Calculated properties

PBEsol predicts that Pd4NiCoSn2 in #47 has a cell volume per atom of 15 Å³ per atom. SevenNet-0 (machine-learned potential) predicts that VNiAs in Pnma has a cell volume per atom of 13 Å³ per atom. PBEsol gives Mn3Pt4Ni4 in #71 (-1.5% equibiaxial strain in (001)) (remark: not the ground state) a cell volume per atom of 12 Å³ per atom. PET-OMat-S (machine-learned potential) gives PbHg2SSe2 in #156 a cell volume per atom of 25 Å³ per atom. r2SCAN gives Ta2MoGe2Si4 in #5 (at 12 GPa) a cell volume per atom of 14 Å³ per atom. PBEsol predicts that Ni5In2 in #66 (+3% equibiaxial strain in (001)) has a cell volume per atom of 14 Å³ per atom. HISS gives FeSnPb in #46 (spins antiparallel between neighbouring (001) planes) a cell volume per atom of 22 Å³ per atom. MACE-MPA-0 (machine-learned potential) predicts that GeSiO4 in P-421m (+0.8% biaxial strain in the (100) plane) has a cell volume per atom of 9 Å³ per atom.